3C-SiC (space group F-43m), Ir on Si's site, charge +1
functional: PBEsol (partly with r²SCAN force constants) + T-matrix
remark: not checked against measurements; the defect's scattering is probably a little low; a weak resonance can come from the cell's size; from a small supercell, whose images affect the defect strongly
resonant frequency of phonon–defect scattering: 3.3 THz

(111) face of TiN with a full O adlayer, one-third H-capped, occupying the positions of the missing next N layer, C atom (in C5H9N2, which has no bond to the surface; bonded to H and 2 N) of reacted 1,3-dimethylimidazol-2-ylidene (turned into C5H9N2 (with H from the slab, with no bond to the surface)), coverage 1.08 per nm²
functional: r²SCAN+rVV10
remark: an idealized termination; other products may be lower
C–H bond length: 1.08 angstrom
C–N bond length: 1.33 angstrom
vertical offset Δz from the highest non-H atom of the pre-adsorption surface: 2.5 angstrom

Mo(110) with adsorbed BHF
functional: rev-vdW-DF2
d(B_ads–Mo_surf), shortest: 2.18 angstrom
d(H_ads–Mo_surf), shortest: 1.83 angstrom
B-H bond length of the adsorbed species: 1.35 angstrom
B-F bond length of the adsorbed species: 1.35 angstrom

the aqueous oxidation of the Ge-Te bond of GeH2(OH)-TeGeH3 (a cluster model of GeTe) by Br2, 3 further explicit waters, etchant at 1 mol/L, multistep oxidation
functional: LC-ωPBE-D3(BJ)/SMD//B3LYP-D4
remark: this method missed its lab check; the change with temperature is unreliable; rough, as its top isn't a saddle
log10(k$_{Eyring}$/s⁻¹) per bond at 80 °C with 1 mol/L etchant: 4.7

the gas-phase reaction RhCp(CO)2 → Rh(CO)2 + Cp
functional: ωB97M-V//PBE0-D3(BJ)
remark: not checked against measurements; unsure, as CCSD(T) disagrees
reaction enthalpy at 298 K: 368.8 kJ mol⁻¹

NEt3 adsorbed on bare Cu2O(111), coverage 0.81 per nm², intact
functional: r²SCAN+rVV10
deformation energy of the substrate: 0.69 eV
distortion energy of the adsorbate, E$_{dist}$,ads: 0.20 eV
E$_{int}$ between the deformed adsorbate and surface: -2.69 eV
ΔE$_c$,nl on adsorption (nonlocal dispersion term): -0.56 eV

(-111)-oriented monoclinic HfO$_2$ after surface hydroxylation (2.3 × 10¹⁴ terminal and 2.3 × 10¹⁴ bridging OH groups/cm²), Hf atom (in C12H30HfN3; bonded to 3 N and C, and to 2 O of the surface) of the adsorbed product of the step O-H* + Hf(NEt2)4 → O-Hf(NEt2)3* + HNEt2, coverage 0.76 per nm²
functional: r²SCAN on r²SCAN+rVV10 geometries
remark: the product may have lower forms
ground-state Bader charge of Hf: 2.42 e
net Bader charge of the core-ionized hafnium atom, core-hole charge included: 2.45 e
core-hole-induced increase in the adsorbate's Bader electron count (overestimates CT): 0.34

reaction cyclo[C(CH2CH3)(Si)CHCHCHCH]* → (EtCp)* + Si* on Si-terminated IrSi(011) (axes b < a < c)
functional: harmonic transition-state theory on rev-vdW-DF2
remark: this method missed its lab check on barriers
log10(k$_1$/s⁻¹), forward step, T = 200 °C: 8.4
log10(k$_1$/s⁻¹), forward step, T = 300 °C: 9.3
log10(k$_1$/s⁻¹), forward step, T = 400 °C: 9.9
log10 of the site-normalized backward rate constant in s⁻¹ at unit coverages, 300 °C: 7.6

free pair of neutral beryllium and cobalt atoms, lowest electronic state found, spin-unrestricted
functional: scalar-relativistic r²SCAN
⟨S²⟩ at 1.4 Å: 0.87
⟨S²⟩ at 1.5 Å: 0.99
⟨S²⟩ at 1.6 Å: 1.17

amorphous phase of In-Ga-Zn-O with 2:1:3 cation stoichiometry, Zn atom (neighbours O at 1.91, 1.95, 2.05 and 2.22 Å; nearest metal Ga at 2.90 Å), defect-free, quenched sample 2
functional: r²SCAN
remark: not checked against measurements; a learned potential made the glass
initial-state Zn 1s core-level shift (CLS) from the mean Zn binding energy in the defect-free film: 0.80 eV

gaseous SiCl3OCH(CH2N(CH3)2)(CH3), 10 Pa in 100 Pa of N2
functional: unimolecular rate theory on ωB97M-V//PBE0-D3(BJ)
remark: this method missed its lab check on main-group rates; faster routes may be missing
decadic logarithm of the overall unimolecular decomposition rate by single-step reactions, in s⁻¹, at 100 °C: -18.1
decadic logarithm of the overall unimolecular decomposition rate by single-step reactions, in s⁻¹, at 200 °C: -11.2
decadic logarithm of the overall unimolecular decomposition rate by single-step reactions, in s⁻¹, at 300 °C: -6.7
decadic logarithm of the overall unimolecular decomposition rate by single-step reactions, in s⁻¹, at 400 °C: -3.5
temperature at which the total single-step unimolecular decomposition rate constant reaches 0.01 s⁻¹: 455 °C

surface reaction MoO$_2$Cl$_2$* + Si* → MoO$_2$Cl* + SiCl* on the Si-terminated Mo$_5$Si$_3$(110) surface
functional: harmonic transition-state theory on rev-vdW-DF2
remark: this method missed its lab check on barriers; a lower minimum lies just before the saddle
log10 k$_{fwd}$ (s⁻¹ per site, unit coverages) at 200 °C: 8.5
log10 k$_{fwd}$ (s⁻¹ per site, unit coverages) at 300 °C: 9.5
log10 k$_{fwd}$ (s⁻¹ per site, unit coverages) at 400 °C: 10.2

amorphous phase of In-Ga-Zn-O with 1:2:1 cation stoichiometry, O atom (bonded to 1 Ga and 3 Zn; 3.53 Å from the defect) at an O vacancy holding one H (charge -1; as H on metal; the missing O was bonded to 3 Ga; nearest metals Ga at 1.4 Å, Zn at 2.0 Å, Ga at 2.3 Å, Zn at 3.0 Å and Ga at 3.2 Å)
functional: LAK on r²SCAN geometries
remark: such values missed their lab check; a learned potential made the glass; metals trap two of the electrons, and in HSE06 such forms are almost never as stable as charge +1
¹⁷O QCC (C_Q): -2.06 MHz

RuAl (space group Pm-3m), (3 3 -1) surface, unreconstructed, vicinal to (110), second lowest-energy edge termination in PBEsol at midway chemical potentials, whose least coordinated atom is Ru with 7 neighbours, with 0.5 fewer Al atoms per period than the crystal and its terraces would have
functional: GGA-PBEsol
remark: not checked against measurements
surface energy per unit area (chemical potentials midway between the pure elements' limits): 3.13 J/m2

gaseous 1-C4H8, name: 1-butene
functional: PBE0-D3(BJ)//ωB97X-D3(BJ)
ionization energy without geometry relaxation: 9.58 eV
AIE: 9.20 eV

methylated a-SiO$_2$ (SiOCH model) with 2.8 Si-CH$_3$ and 1.4 OH per nm², reaction O-H* + HfCl4 → O-HfCl3* + HCl at a full inhibitor layer of (dimethylamino)trimethylsilane (bound by SiMe3(NMe2) + H* → SiC3H9* + C2H7N; 0.7 per nm²), 1.45 nm² cell, gas at 10 Pa
functional: transition-state theory on HSE06-D3(BJ)//r²SCAN+rVV10
remark: not checked against measurements; one patch of a glass that a learned potential made; the slab may have a lower form; with estimated vibrations
log10 of the net rate per site in s⁻¹ at 150 °C, ignoring competing reactions: -1.1
log10 of the net rate per site in s⁻¹ at 250 °C, ignoring competing reactions: -0.9
log10 of the net rate per site in s⁻¹ at 350 °C, ignoring competing reactions: -0.7

dissociation of adsorbed CpH into adsorbed Cp and H on Co/Si-terminated CoSi$_2$(110)
functional: r²SCAN+rVV10//rev-vdW-DF2
remark: not checked against measurements
reaction energy with each species adsorbed separately: 0.19 eV

an O vacancy near the interface of Hf0.5Zr0.5O2/SiO2 on Si(001), 2.6 Å into the amorphous SiO2 from interface 3, the second interface of SiO2 with Hf0.5Zr0.5O2, at a site bonded to 1 Hf + 1 Si, Fermi level at the VBM of Si, against O2 molecules
functional: HISS
remark: one site in one model; not checked against measurements
ΔE$_f$, charge state +2: 5.59 eV
ΔE$_f$, charge state +1: 6.06 eV
ΔE$_f$, charge state 0: 6.64 eV

SiMe3F adsorbed on hydroxylated monoclinic ZrO2(-111), with 4.5 bridging OH per nm², coverage 0.75 per nm², intact
functional: HSE06-D3//r²SCAN+rVV10
remark: not checked against measurements; at best metastable, as a reacted form is lower in r2SCAN+rVV10
adsorption energy, negative when adsorption is favourable: -0.93 eV

gaseous PtMe, name: methylplatinum
functional: CCSD(T)//ωB97X-D3(BJ)
remark: not checked against measurements
ionization energy without geometry relaxation: 8.92 eV

CoSi (cobalt monosilicide) (space group P2$_1$3), freestanding (100) thin film (t = 1.1 nm), 20 atomic layers, both faces Co/Si-terminated and cut 0.87 Å above the next Co/Si layer, with 5.2 F atoms/nm² adsorbed in an ordered layer on the top face, 300 K, current along the more conductive in-plane <100> axis
functional: r²SCAN
remark: not checked against measurements; magnetic here, unlike the bulk, perhaps spuriously; functionals differ widely on its moments
Sharvin conductance per unit width: 3.25 G₀/nm
ballistic electrical conductance divided by cross-section area: 0.230 ×10¹⁵ S/m²
ballistic conductance per unit area relative to bulk: 3.50
electrical conductivity normalized to the bulk value for the same constant relaxation time: 3.99
relative contribution of the majority spin channel to the total ballistic conductance: 56 %
ballistic conductance ratio G/G$_{clean}$ (same crystallographic direction): 0.905

B$_6$C (space group Cmcm)
functional: r²SCAN+rVV10//rev-vdW-DF2
remark: not checked against measurements
ΔH$_f$: -0.04 eV/atom

aqueous cleavage of the Si-O bond of Si(C3H7)(OH)2-OSiH3 (a cluster model of a low-k film or a silane's monolayer) by water, 3 further explicit waters, in pure water, associative path
functional: ωB97M-V/SMD//B3LYP-D4
remark: this method missed its lab check; the change with temperature is unreliable
Gibbs free energy barrier at 80 °C (largest rise from the reactants or any preceding minimum): 125.9 kJ mol⁻¹
log10 of the Eyring rate constant per bond (s⁻¹) in pure water at 80 °C: -5.7
Gibbs free energy barrier at 160 °C (largest rise from the reactants or any preceding minimum): 142.3 kJ mol⁻¹
log10 of the Eyring rate constant per bond (s⁻¹) in pure water at 160 °C: -4.2

a shorted capacitor of wurtzite Al0.67Sc0.33N (0001) between Si-ended NiSi2(111) electrodes, 8 cation planes thick, ordered alloy with zigzag chains of the rarer cation, fluorite-type NiSi2 strained to fit the film, abrupt single-domain model, polarized from bottom to top, with one N vacancy in the outermost layer at the bottom interface, one per 83 Å², neutral cell
functional: PBEsol with a finer k-mesh on r²SCAN+rVV10 geometries
remark: not checked against measurements
uncorrected vacancy formation energy referenced to N$_2$ at 0 K: 2.43 eV

low-density amorphous structure of InGaZnO$_4$ at 5.53 grams per cubic centimetre, O atom (bonded to 3 In and 1 Zn at 2.06 to 2.23 Å), defect-free, quenched sample 4
functional: r²SCAN with semicore states
remark: such values missed their lab check; a learned potential made the glass
¹⁷O QCC (C_Q): 4.01 MHz

Al/Rh-terminated RhAl(110) surface with adsorbed Al(CH$_3$CH(CH$_2$)CH$_3$)2Cl
functional: detailed balance with unit sticking on r²SCAN+rVV10//rev-vdW-DF2
remark: the same calculation in rev-vdW-DF2 missed its lab check on binding energies; an adsorbate has partly split
log₁₀ of the desorption rate coefficient in s⁻¹ at 200 °C: -7.1
log₁₀ of the desorption rate coefficient in s⁻¹ at 300 °C: -2.6
log₁₀ of the desorption rate coefficient in s⁻¹ at 400 °C: 0.6

bcc Mo(110) / Os2Al3-type Os2Al3(110) junction, listed from the bottom up, matched at 13:3 surface cells, strained by up to 1.9%, each crystal's close-packed rows turned from the last one's by 2°
functional: r²SCAN
remark: this method missed its lab check; an idealized interface
W$_{ad}$ (Os$_2$Al$_3$ on Mo): 4.44 J/m2

free pair of neutral argon and tantalum atoms, lowest electronic state found, head-on collision, by centre-of-mass energy
functional: scalar-relativistic CCSD(T)
remark: not checked against measurements; lacks spin-orbit coupling, which matters here
turning-point distance for a collision energy of 1 eV: 2.281 angstrom
turning-point distance for a collision energy of 3 eV: 1.989 angstrom
turning-point distance for a collision energy of 10 eV: 1.682 angstrom
turning-point distance for a collision energy of 30 eV: 1.393 angstrom
turning-point distance for a collision energy of 100 eV: 1.085 angstrom

elementary step CH$_2$NH* + * → CH$_2$* + NH* on Ru(10-15)
functional: rev-vdW-DF2
carbon-nitrogen distance in the activated complex (bond being broken): 2.12 angstrom
magnitude of the imaginary frequency at the transition state in the rigid-slab approximation: 489 cm-1
Bader charge on the adsorbate in the transition state (net): -0.80 e
ZPVE correction to the forward barrier height: -0.16 eV

gas-phase reaction InEtCl2 → InEtCl + Cl
functional: PBE0-D3(BJ)
remark: not checked against measurements
bond dissociation enthalpy, ΔH_298: 373.8 kJ mol⁻¹
entropy of reaction at 298 K and 1 bar: 142 J/(mol K)

free-standing (111)-cut slab of CaF₂-type CeO$_2$ (Fm-3m) containing 8 cation planes, bare
functional: r²SCAN+rVV10
remark: not checked against measurements
layer-averaged bond length for cation layer 1 (layer 1 outermost, both faces averaged): 2.342 angstrom
layer-averaged bond length for cation layer 2 (layer 1 outermost, both faces averaged): 2.348 angstrom
layer-averaged bond length for cation layer 3 (layer 1 outermost, both faces averaged): 2.351 angstrom
layer-averaged bond length for cation layer 4 (layer 1 outermost, both faces averaged): 2.351 angstrom

gaseous MoO3, name: molybdenum trioxide
functional: ωB97M-V//ωB97X-D3(BJ)
remark: not checked against measurements
ionization energy without geometry relaxation: 11.51 eV
vertical electron affinity: 3.01 eV
EA_adiab: 3.24 eV
vertical electron detachment energy of the anion: 3.43 eV